formula	symmetry	functional	magnetocrystalline anisotropy K [MJ/m³]	magnetic anisotropy ΔE [meV per magnetic atom]
Sr10CuRu4O20	I4/m	r2SCAN + spin-orbit coupling	1.33	0.80
V2FeCoIr2Al2	P-4m2	r2SCAN + spin-orbit coupling	-0.73	-0.12
ScMnGe	P-62m	r2SCAN + spin-orbit coupling	0.25	0.080
palladium (Pd)	R-3m	r2SCAN + spin-orbit coupling	-2.29	-0.21